Simulation summary

- clean Ru(0001), ordered monolayer of the phosphonic acid C11H25O3P (R-PO(OH)2 → RPO3H* + ½ H2, R = undecyl), packing density 4.54 molecules/nm², 2 per supercell: r2SCAN+rVV10 on rev-vdW-DF2 geometries (remark: this kind of calculation missed its lab check; such changes were mostly too negative) work function change upon coating -2.58 eV
- α-cristobalite SiO2(101) with 4.9 Q³ silanols/nm², Mo atom (in Cl3H3MoN2; bonded to N and 3 Cl, and to O of the surface) of the adsorbed product of the step O-MoCl4* + N2H4 → O-MoCl3(NHNH2)* + HCl (earlier: MoCl5 binds at O-H and loses Cl as HCl), coverage 0.61 × 10¹⁴ cm⁻²: HSE06 ΔSCF on r2SCAN+rVV10 geometries (remark: its lab check passed, but had no case like this; its calibration, in a metal, may not carry over; the product may have lower forms; about the mean of a spin-split line; functionals disagree widely; less sure for a transition metal in a compound) Mo 3d5/2 core-electron binding energy (CEBE) from the adsorbate-free substrate's vacuum level on a scale anchored to one measured line 237.60 eV